Calculated properties

crystal & symmetry & system & functional & remark & result \\
\hline
amorphous multicomponent oxide with In, Ga and Zn cations in a mole ratio of 1:3:2 & - & O atom (bonded to 1 In, 1 Ga and 2 Zn; 2.98 Å from the defect) at interstitial H (charge -1; as H on metal; nearest metals Zn at 1.6 Å, Ga at 2.2 Å, Zn at 2.7 Å, Ga at 2.9 Å and In at 3.0 Å) & r2SCAN meta-GGA & such values missed their lab check; a learned potential made the glass; usually not the lowest form at this charge & quadrupole coupling C_Q of ¹⁷O 3.19 MHz; field-gradient asymmetry η 0.20 \\
sinoite (N$_{2}$OSi$_{2}$) & - & C-H pair (C$_{N}$–H$_{i}$), charge -1, spin 1/2, about C1 symmetry, nucleus: O with 2 Si at 1.60 to 1.64 Å, 2.34 Å from the atom with the most spin & DD-PBE0 on HSE06 geometries & this charge is never the stable one & isotropic ¹⁷O hyperfine coupling a -42.1 MHz; axial ¹⁷O hyperfine coupling b (A∥ = a + 2b) -7.72 MHz; quadrupole coupling eQVzz/h of ¹⁷O -5.35 MHz; net spin on the atom (in its Voronoi cell) 0.047 electrons \\
CH$_{3}$CH(CH$_{3}$)NCHC(ads) → CH$_{3}$C(CH$_{3}$)NCHC(ads) + H(ads) on Si-terminated NiSi$_{2}$(111) & - & - & optB88-vdW//rev-vdW-DF2 & not checked against measurements & reaction energy (each species adsorbed separately) 0.87 eV \\
amorphous Si3N4 with 4.3 NH2 and 4.3 NH per nm² & - & reaction Mo(CO)6 → Mo(CO)5* + CO at a full inhibitor layer of acetic acid (bound by AcOH + NH2* → C2H3O2* + NH3; 4.3 per nm²), less one molecule per cell,, 1.16 nm² cell & HSE06-D3(BJ)//r²SCAN+rVV10 & not checked against measurements; its edge-sharing tetrahedra may be unusually reactive; one patch of a glass that a learned potential made; the slab has a lower form & transition-state energy (relative to the separated reactants) 0.62 eV; activation barrier (from the adsorbed state) 1.27 eV; shift of the transition-state energy by the inhibitor (inhibited less uninhibited surface, each at its best site) 0.13 eV; reaction energy (from the separated reactants to the adsorbed products) 0.20 eV; reaction energy (from the separated reactants to the separated products) 0.38 eV \\
BN & F-43m & H migration by the interstitial mechanism, path: the lowest for long-range travel, charge -1 & r2SCAN meta-GGA & not checked against measurements & migration barrier 1.38 eV; migration volume (positive if pressure raises the barrier) 2.0 Å³; slope of the migration barrier with tensile biaxial strain in the (001) plane (minimum over orientations) -116 meV/%; slope of the migration barrier with tensile biaxial strain in the (001) plane (maximum over orientations) -3 meV/%; slope of the migration barrier with tensile strain under uniaxial stress along [110] (minimum over orientations) -208 meV/%; slope of the migration barrier with tensile strain under uniaxial stress along [110] (maximum over orientations) 91 meV/% \\
substitution step from [Hf(OH)$_{4}$(H$_{2}$O)$_{2}$] + C$_{2}$H$_{4}$O$_{3}$ to [Hf(C$_{2}$H$_{2}$O$_{3}$)(OH)$_{2}$(H$_{2}$O)$_{3}$] + H$_{2}$O in water & - & ligand, in any protonation state: glycolate & LC-ωPBE-D3(BJ)/SMD//B3LYP-D4 with no outer waters & not checked against measurements, and ωB97M-V/SMD's mean absolute error on binding constants is 8.1 log units & log10 of the equilibrium constant at 25 °C 5.3 \\
As in place of one Rh atom 2.2 Å below the Rh(111) surface & - & - & r²SCAN+rVV10 on rescaled rev-vdW-DF2 geometries & the same calculation in rev-vdW-DF2 missed its lab check on pure metals; the slab may have a lower magnetic state & substitution energy (As taken from gaseous AsH3 minus 3/2 H2, Rh returned to solid Rh) -0.88 eV; segregation energy (from the like site 4.3 Å deep, negative if this site is favored) -0.23 eV \\
amorphous In-Ga-Zn oxide (In:Ga:Zn = 1:1:2) & - & O atom (bonded to 2 Ga and 1 Zn; 2.97 Å from the defect) at an O vacancy holding one H (charge +1; as H on metal; the missing O was bonded to 2 Ga and 1 Zn; nearest metals Ga at 1.7 Å, Ga at 1.9 Å, Zn at 2.0 Å, In at 3.2 Å and Zn at 3.4 Å) & r2SCAN meta-GGA & such values missed their lab check; a learned potential made the glass & quadrupole coupling C_Q of ¹⁷O 4.72 MHz; field-gradient asymmetry η 0.71 \\